Computed values

Within r2SCAN molecular dynamics, one impact of a neutral 25 eV Ar atom on fluorinated monoclinic HfO2(-111) at a coverage of 18.3 F nm⁻² (θ = 55°, impact parameters 1.61 Å to F at 1.2 Å above the top and 1.79 Å to F at 0.3 Å above the top, T = 0 K, depth z positive into the slab from the highest host atom, z < 0 above it) (remark: one trajectory, not a mean) is found to have a kinetic energy carried by the projectile 36.9 fs into the trajectory of 20.00 eV, a kinetic energy carried by the projectile 43.4 fs into the trajectory of 17.08 eV, a kinetic energy carried by the projectile 53.5 fs into the trajectory of 8.34 eV, a kinetic energy carried by the projectile 83.9 fs into the trajectory of 2.47 eV, a kinetic energy carried by the projectile 113.8 fs into the trajectory of 5.85 eV and a kinetic energy carried by the projectile 137.8 fs into the trajectory of 6.10 eV.

An O atom (neighbours Ga at 1.88 Å (which has 5 O), Zn at 1.95 Å (4 O), Zn at 2.00 Å (4 O), In at 2.42 Å (6 O)) in amorphous multicomponent oxide with In, Ga and Zn cations in a mole ratio of 1:4:1 (sample 3, generated by quenching, no defect introduced) was studied in HSE06 ΔSCF on r2SCAN geometries (remark: not checked against measurements; a learned potential made the glass), where its O 1s XPS binding energy shift vs. the mean over O atoms in the defect-free film equals -0.53 eV.

Within PBEsol on HSE06 geometries, Si on the Y site (Si_Y) in C-type Y2O3 (charge 0, spin 1/2, on the Y site with 6 O at a mean 2.28 Å, about C1 symmetry, nucleus: O with 4 Y at 2.25 to 2.30 Å, 4.2 Å from the atom with the most spin) (remark: this charge is never the stable one) is found to have an a_iso(¹⁷O) of -8.13 MHz, an anisotropic part b of the ¹⁷O hyperfine interaction (A∥ = a_iso + 2b) of -1.58 MHz, a ¹⁷O quadrupolar coupling constant C_Q of -0.82 MHz and a ∫(ρ↑ − ρ↓) dV over the atom's Voronoi cell of 0.034 electrons.

The recoil ejection of NH3 from the surface of AlN(0001) with a 75:25 NH2/NH3 termination of the top Al atoms (NH3 launched as a whole with 2.618 eV along the outward normal, its N having 1 bond to surface Al and lying 0.61 Å below the outermost atom, 1.00 nm² surface cell, T = 0 K, single trajectory) was studied in r2SCAN molecular dynamics (remark: may be off, as the trajectory didn't conserve energy well), where its spin magnetic moment within the atom-centered spheres of the NH3 at 154.3 fs into the trajectory equals 0.00 Bohr magnetons.

Within hybrid DFT (HSE06), interstitial H near the a-ZrO2/a-Al2O3 interface (host a-ZrO2, depth from interface 2: 5.8 Å, bonded neighbors: 1 O at q = +1, 2 Zr at q = -1, Fermi level: VBM of a-ZrO2, reservoir: H2 molecules) (remark: one site in one model; the H stays a proton, with its electrons on the stack's own atoms; not checked against measurements) is found to have a defect formation energy E_f for q = 0 of 1.40 eV.

An ordered monolayer of the thiol C10H5F17S (R-SH → RS* + ½ H2, R = 1H,1H,2H,2H-perfluorodecyl) on uncoated NiAl(110) substrate (2.89 molecules per square nanometre, with 1 in the computational cell) was studied in rev-vdW-DF2 (remark: this kind of calculation missed its lab check), where its monolayer height, measured from the uncoated surface's highest atom to the molecules' highest atom with H omitted equals 11.6 angstrom.

Ag at the Σ9 (221)[1-10] symmetric tilt grain boundary in fcc Rh (number of solute atoms per unit GB area = 1.15 nm⁻²) was studied in DFT (PBEsol) (remark: the same calculation in r2SCAN missed its lab check), where its solute segregation energy from its most stable site in bulk Rh to the most favourable segregation site (negative for exothermic segregation) equals -0.33 eV.

Within r2SCAN on HSE06 geometries, Tc on the Mg site (Tc_Mg) in rock-salt MgO (charge +3, spin 1, about D4h symmetry, nucleus: O with 1 Tc at 2.01 Å and 5 Mg at 2.16 to 2.28 Å, 2.01 Å from the atom with the most spin, mean of 2 alike) is found to have a ¹⁷O quadrupolar coupling constant C_Q of -3.26 MHz and a ∫(ρ↑ − ρ↓) dV over the atom's Voronoi cell of 0.113 electrons.